Simulation summary

Sc2In3N5 (space group Imm2) / PBEsol (remark: doubtful) / harmonic average of the effective mass of holes over crystal directions: 0.706 m0
CsMg₄PAs₂ (space group P4/mmm, tetragonal), under biaxial strain of -2% in the (100) plane / HSE06 / mean atomic volume: 25.5 Å3/atom
Be2Zn2Se3Te (space group R3m) / PET-OMAD-S (machine-learned potential) (remark: without LO-TO splitting) / highest-frequency Γ mode without LO–TO splitting: 538 cm⁻¹
wurtzite zinc sulphide (space group P6₃mc, hexagonal), +4.5% shear, axes [0001] and [112̄0] / r2SCAN / average nearest-neighbor distance: 2.328 Å / shortest S–neighbor distance in the first coordination shell: 2.328 Å / largest S–ligand distance in the first coordination shell: 2.342 Å